Fe1 Mn2 Ni3 (P4/mmm) by MEAM (force field) => lowest optical phonon at the zone centre (negative if imaginary) 78.08 cm⁻¹
Al2 Fe1 Ir2 Mn1 Sc2 (P$\bar{4}$m2) by rVV10 => lowest optical phonon at the zone centre (negative if imaginary) 87.59 cm⁻¹
Mg2 O8 Sb2 Sr1 (P$\bar{3}$) by MACE-MPA-0 (machine-learned potential) => lowest optical phonon at the zone centre (negative if imaginary) 66.84 cm⁻¹
Pu$_{2}$O$_{2}$S (plutonium(III) oxysulfide) (P$\bar{3}$m1) by optPBE-vdW => lowest optical phonon at the zone centre (negative if imaginary) 77.53 cm⁻¹